First-principles data

orthorhombic monocalcium ferrite (space group Cmcm, orthorhombic), uniaxially strained by -2% along [001]
functional: SevenNet-0 (machine-learned potential)
volume: 11.0 Å³/atom

InAl5N6 (space group P3m1)
functional: TPSS
volume: 11.4 Å³/atom